β-Si3N4(0001) with 6.0 OH/nm² and 6.0 NH/nm², reaction O-[C3H9Si]* + Hf(NMe2)4 → O-Hf(NMe2)3* + [C3H9Si]NMe2 (Hf(NMe2)4 = tetrakis(dimethylamido)hafnium) at a full inhibitor layer of (dimethylamino)trimethylsilane (bound by SiMe3(NMe2) + H* → SiC3H9* + C2H7N; 2.0 per nm²), cell footprint 1.50 nm²
functional: optB88-vdW//r2SCAN+rVV10
remark: not checked against measurements; from a constrained structure, not a true saddle; the slab has a lower form
ΔE‡ relative to the separated reactants: 1.66 eV
surface reaction barrier starting from the adsorbed state: 2.38 eV

a-HfO2 (6.7 OH/nm²), reaction O-[C5H13O2Si]* + Ru(EtCp)2 → O-Ru(EtCp)* + [C5H13O2Si]EtCp* (Ru(EtCp)2 = bis(ethylcyclopentadienyl)ruthenium) at a full inhibitor layer of trimethoxy(propyl)silane (bound by Si(nPr)(OMe)3 + H* → SiC5H13O2* + CH4O; 2.5 per nm²), less one molecule per cell,, cell footprint 1.19 nm²
functional: r2SCAN+rVV10
remark: not checked against measurements; from a constrained structure, not a true saddle; one patch of a glass that a learned potential made
ΔE‡ relative to the separated reactants: 4.75 eV
surface reaction barrier starting from the adsorbed state: 5.77 eV

a-SiO2 (4.1 OH/nm²), reaction O-[C5H13O2Si]* + Mo(NtBu)2(NMe2)2 → O-Mo(NtBu)2(NMe2)* + [C5H13O2Si]NMe2 (Mo(NtBu)2(NMe2)2 = bis(tert-butylimido)bis(dimethylamido)molybdenum) at a full inhibitor layer of trimethoxy(propyl)silane (bound by Si(nPr)(OMe)3 + H* → SiC5H13O2* + CH4O; 2.8 per nm²), cell footprint 1.45 nm²
functional: rev-vdW-DF2//r2SCAN+rVV10
remark: not checked against measurements; from a constrained structure, not a true saddle; one patch of a glass that a learned potential made; the slab has a lower form
ΔE‡ relative to the separated reactants: 4.33 eV
surface reaction barrier starting from the adsorbed state: 5.03 eV

bare Ru(0001), reaction [C2H3O2]* + Ru(EtCp)(dmpd) → dmpd* + [C2H3O2]Ru(EtCp)* (Ru(EtCp)(dmpd) = (2,4-dimethylpentadienyl)(ethylcyclopentadienyl)ruthenium) at a full inhibitor layer of acetic acid (bound by AcOH → C2H3O2* + ½ H2; 7.6 per nm²), less one molecule per cell,, 1.57 nm² cell
functional: r2SCAN+rVV10
remark: not checked against measurements; from a constrained structure, not a true saddle
ΔE‡ relative to the separated reactants: 4.16 eV
surface reaction barrier starting from the adsorbed state: 4.74 eV

bare W(110), reaction [C4H10O3P]H* + HfCp2Me2 → [C4H10O3P]Hf(C5H5)2Me* + CH4 (HfCp2Me2 = bis(cyclopentadienyl)dimethylhafnium) at a full inhibitor layer of butylphosphonic acid (bound by BuPO3H2 → PC4H10O3* + ½ H2; 5.4 per nm²), 1.48 nm² cell
functional: rev-vdW-DF2//r2SCAN+rVV10
remark: not checked against measurements; from a constrained structure, not a true saddle
ΔE‡ relative to the separated reactants: 4.71 eV
surface reaction barrier starting from the adsorbed state: 5.24 eV

clean copper (111) surface, reaction Ru(EtCp)2 → Ru(EtCp)* + EtCp* (Ru(EtCp)2 = bis(ethylcyclopentadienyl)ruthenium) at a full inhibitor layer of 1,3-dimethylimidazol-2-ylidene (bound by IMe → C5H7N2* + ½ H2; 3.4 per nm²), cell footprint 1.48 nm²
functional: r2SCAN+rVV10
remark: not checked against measurements; a surface atom is drawn up, over an unknown barrier; from a constrained structure, not a true saddle
ΔE‡ relative to the separated reactants: 3.60 eV
surface reaction barrier starting from the adsorbed state: 4.33 eV
increase in TS energy caused by the inhibitor, relative to the uninhibited surface, each at its best site: 3.73 eV

P-doped silica glass (PSG, atomic P/Si = 1/8, Si32P4O74 supercell), reaction Si-O + HCl → Si-Cl + H-O of one molecule with one Si-O bond, scission of a representative 1.62 Å bond, with 4 O around the attacked silicon and 2 Si subtending 141° at the leaving oxygen
functional: r2SCAN on r2SCAN+rVV10 geometries
remark: barely checked against measurements; the glass is a bond-switching model; other bonds change too; probably about 0.2 eV too low, to judge by coupled cluster on molecules; the highest of 2 saddles
barrier height ΔE‡ relative to the infinitely separated molecule and glass: 1.86 eV
Ea (from the molecule's lowest state next to the bond): 1.47 eV

clean TiN(100), reaction Ru(tmm)(CO)3 → Ru(tmm)(CO)2* + CO* (Ru(tmm)(CO)3 = tricarbonyl(trimethylenemethane)ruthenium) at a full inhibitor layer of methanethiol (bound by MeSH → CH3S* + ½ H2; 6.2 per nm²), cell footprint 1.78 nm²
functional: optB88-vdW//r2SCAN+rVV10
remark: not checked against measurements; from a constrained structure, not a true saddle
ΔE‡ relative to the separated reactants: 1.03 eV
surface reaction barrier starting from the adsorbed state: 1.60 eV
increase in TS energy caused by the inhibitor, relative to the uninhibited surface, each at its best site: 1.60 eV

bare Co(0001), reaction [C4H7O]* + HfCl4 → Cl* + [C4H7O]HfCl3* at a full inhibitor layer of butanal (bound by butanal → C4H7O* + ½ H2; 6.1 per nm²), 1.47 nm² cell
functional: rev-vdW-DF2//r2SCAN+rVV10
remark: not checked against measurements; a higher saddle may lie on the way; the top may be a constrained point on the way into the layer
ΔE‡ relative to the separated reactants: 2.69 eV

organosilicate glass (SiCOH) with one methyl group to three Si (modelled as Si30C10O55H30), reaction Si-CH3 + H2O → Si-OH + CH4 of one molecule with one Si-CH3 bond, at one 1.83 Å bond picked as typical, with the attacked Si bonded to O at 1.61, O at 1.63, O at 1.65 and C at 1.83 Å, and the leaving C to 3 H and 1 Si at angles of 110°, 111° and 112° to the bond
functional: r2SCAN on r2SCAN+rVV10 geometries
remark: barely checked against measurements; the glass is a bond-switching model; probably about 0.2 eV too low, to judge by coupled cluster on molecules
barrier height ΔE‡ relative to the infinitely separated molecule and glass: 1.89 eV
Ea (from the molecule's lowest state next to the bond): 2.19 eV

amorphous Al2O3 with 7.2 OH per nm², reaction [C4H12NSi]* + Mo(cht)(CO)3 → [C4H12NSi]Mo(cht)(CO)2* + CO (Mo(cht)(CO)3 = tricarbonyl(cycloheptatriene)molybdenum) at a full inhibitor layer of bis(dimethylamino)dimethylsilane (bound by SiMe2(NMe2)2 + H* → SiC4H12N* + C2H7N; 1.8 per nm²), less one molecule per cell,, 1.11 nm² cell
functional: optB88-vdW//r2SCAN+rVV10
remark: not checked against measurements; from a constrained structure, not a true saddle; one patch of a glass that a learned potential made; the constraint may raise the top; the slab has a lower form
ΔE‡ relative to the separated reactants: 0.58 eV
surface reaction barrier starting from the adsorbed state: 1.86 eV

hydrogenated amorphous silicon carbon nitride (SiCN:H) with 39 at.% H (model composition Si36N22C28H54), reaction Si-CH3 + H2O → Si-OH + CH4 of one molecule with one Si-CH3 bond, minimum over the sampled bonds of this type
functional: rev-vdW-DF2 on r2SCAN+rVV10 geometries
remark: barely checked against measurements; the glass is a bond-switching model; probably about 0.2 eV too low, to judge by coupled cluster on molecules
barrier height ΔE‡ relative to the infinitely separated molecule and glass: 1.30 eV

amorphous Ta2O5 with 4.7 OH per nm², reaction [C2H5O]* + MoO2Cl2 → Cl* + [C2H5O]MoO2Cl at a full inhibitor layer of ethanol (bound by EtOH + OH* → C2H5O* + H2O; 4.7 per nm²), 1.27 nm² cell
functional: HSE06-D3(BJ)//r2SCAN+rVV10
remark: not checked against measurements; from a constrained structure, not a true saddle; one patch of a glass that a learned potential made; the products lie above the transition state; the slab has a lower form
ΔE‡ relative to the separated reactants: -0.61 eV

clean molybdenum (110) surface, reaction Mo(CO)6 → Mo(CO)5* + CO* at a full inhibitor layer of methanesulfonic acid (bound by MeSO3H → CH3SO3* + ½ H2; 5.9 per nm²), cell footprint 1.54 nm²
functional: rev-vdW-DF2//r2SCAN+rVV10
remark: not checked against measurements; from a constrained structure, not a true saddle; the inhibitors move aside, over an unknown barrier
ΔE‡ relative to the separated reactants: 6.12 eV
surface reaction barrier starting from the adsorbed state: 6.52 eV
increase in TS energy caused by the inhibitor, relative to the uninhibited surface, each at its best site: 10.75 eV

a-TiO2 (4.1 OH/nm²), reaction [C4H9S]* + Ru(EtCp)2 → EtCp* + [C4H9S]Ru(EtCp) (Ru(EtCp)2 = bis(ethylcyclopentadienyl)ruthenium) at a full inhibitor layer of butanethiol (bound by BuSH + OH* → C4H9S* + H2O; 2.7 per nm²), less one molecule per cell,, cell footprint 1.46 nm²
functional: optB88-vdW//r2SCAN+rVV10
remark: not checked against measurements; a higher saddle may lie on the way; from a constrained structure, not a true saddle; one patch of a glass that a learned potential made; the constraint may raise the top; the products lie above the transition state
ΔE‡ relative to the separated reactants: 0.92 eV

a-MoO3 with 4.1 OH/nm² (Mo native oxide model), reaction O-H* + Hf(NMe2)4 → O-Hf(NMe2)3* + HNMe2 (Hf(NMe2)4 = tetrakis(dimethylamido)hafnium) at a full inhibitor layer of ethanol (bound by EtOH + OH* → C2H5O* + H2O; 3.4 per nm²), cell footprint 1.46 nm²
functional: r2SCAN+rVV10
remark: not checked against measurements; from a constrained structure, not a true saddle; may be too low, as electrons probably enter the slab's coarsely sampled conduction band; one patch of a glass that a learned potential made
ΔE‡ relative to the separated reactants: -0.99 eV
surface reaction barrier starting from the adsorbed state: 0.89 eV

model of the native oxide film on cobalt, wurtzite CoO(0001) with bridging OH at a surface density of 5.7 nm⁻², reaction O-H* + Hf(OiPr)4 → O-Hf(OiPr)3* + iPrOH (Hf(OiPr)4 = tetraisopropoxohafnium), cell footprint 1.40 nm²
functional: optB88-vdW//r2SCAN+rVV10
remark: r2SCAN+rVV10 missed its lab check on barriers; this method nearly closes the oxide's gap
ΔE‡ relative to the separated reactants: -2.44 eV

clean platinum (111) surface, reaction [C5H7O2]* + Ru(tmm)(CO)3 → [C5H7O2]Ru(tmm)(CO)2* + CO (Ru(tmm)(CO)3 = tricarbonyl(trimethylenemethane)ruthenium) at a full inhibitor layer of acetylacetone (enol) (bound by Hacac → C5H7O2* + ½ H2; 2.4 per nm²), cell footprint 1.67 nm²
functional: r2SCAN+rVV10
remark: not checked against measurements; an unconfirmed saddle
ΔE‡ relative to the separated reactants: 1.17 eV
surface reaction barrier starting from the adsorbed state: 1.85 eV

amorphous Si40O70 cell representing SiOₓ at x = 1.75, reaction Si-O + NH3 → Si-NH2 + H-O of one molecule with one Si-O bond, scission of a representative 1.61 Å bond, with 4 O around the attacked silicon and 2 Si subtending 142° at the leaving oxygen
functional: r2SCAN+rVV10
remark: barely checked against measurements; the glass is a bond-switching model; probably about 0.2 eV too low, to judge by coupled cluster on molecules
barrier height ΔE‡ relative to the infinitely separated molecule and glass: 1.63 eV

hydrogen-free silicon oxycarbide glass with 9 atomic percent carbon (simulated as Si42C10O64), reaction Si-C + HF → Si-F + H-C of one molecule with one Si-C bond, at a 1.89 Å scissile bond chosen as representative, where the attacked silicon has 3 O and 1 C ligands and the leaving carbon binds 4 Si, its other bonds at 107°, 114° and 117° to this one
functional: r2SCAN on r2SCAN+rVV10 geometries
remark: barely checked against measurements; the glass is a bond-switching model; probably about 0.2 eV too low, to judge by coupled cluster on molecules
barrier height ΔE‡ relative to the infinitely separated molecule and glass: 2.05 eV
Ea (from the molecule's lowest state next to the bond): 2.31 eV

amorphous carbon-doped silicon oxide (SiCOH) with a methyl/Si molar ratio of unity (represented by Si22C22O33H66), reaction Si-CH3 + H2 → Si-H + CH4 of one molecule with one Si-CH3 bond, attack at the Si of one SiO3C1 unit, 1.85 Å bond taken as typical, leaving C attached to 3 H and 1 Si at 110°, 111° and 112° to this bond
functional: rev-vdW-DF2 on r2SCAN+rVV10 geometries
remark: barely checked against measurements; the glass is a bond-switching model; other bonds change too; probably about 0.2 eV too low, to judge by coupled cluster on molecules
barrier height ΔE‡ relative to the infinitely separated molecule and glass: 3.04 eV
Ea (from the molecule's lowest state next to the bond): 3.01 eV

AlN(0001) with three NH2 and one NH3 per four surface Al atoms, reaction NH2* + butanal → N=C4H8* + H2O, cell footprint 1.00 nm²
functional: r2SCAN+rVV10
remark: this method missed its lab check on barriers; a higher saddle may lie on the way; a lower path may exist; other bonds change too; the polar slab has an unscreened field
ΔE‡ relative to the separated reactants: 1.55 eV

a-InGaZnO4 (6.9 OH/nm²), reaction [C4H9S]* + Ru(EtCp)2 → EtCp* + [C4H9S]Ru(EtCp) (Ru(EtCp)2 = bis(ethylcyclopentadienyl)ruthenium) at a full inhibitor layer of butanethiol (bound by BuSH + OH* → C4H9S* + H2O; 5.2 per nm²), less one molecule per cell,, cell footprint 1.16 nm²
functional: optB88-vdW//r2SCAN+rVV10
remark: not checked against measurements; a lower path may exist; from a constrained structure, not a true saddle; one patch of a glass that a learned potential made; the slab has a lower form
ΔE‡ relative to the separated reactants: 3.44 eV
surface reaction barrier starting from the adsorbed state: 4.42 eV

amorphous Si4O5N2, reaction Si-O + H2O → Si-OH + H-O of one molecule with one Si-O bond, at one 1.65 Å bond picked for a low transition state, with the attacked Si bonded to 2 O and 2 N, and the leaving O to 2 Si at an angle of 91° to the bond
functional: PBE0-D3(BJ) on r2SCAN+rVV10 geometries
remark: barely checked against measurements; a learned potential made the glass; probably about 0.2 eV too low, to judge by coupled cluster on molecules; the highest of 2 saddles
barrier height ΔE‡ relative to the infinitely separated molecule and glass: -0.01 eV
Ea (from the molecule's lowest state next to the bond): 0.27 eV